Simulation summary

Sr2Pb2SmCu3O8 [P4/mmm]; DFT (r2SCAN); electron mass (in the ab plane) 0.68 m_e; electron mass (along c) 2.8 m_e
PrMgSi2 [I41/amd]; DFT (r2SCAN); colour CIELAB (L*) 77; colour CIELAB (a*) -1; colour CIELAB (b*) 1; colour CIELAB (C*) 1
KCaAsI6 [P312]; r2SCAN+rVV10 shifted to the HSE06 gap; refractive index at 589 nm (across c) 2.45; refractive index at 589 nm (along c) 2.40
Tb7MnBr12 [R-3]; r2SCAN+rVV10; nearest neighbours (Tb–Mn) 2.64 Å; nearest neighbours (Tb–Br) 2.82 Å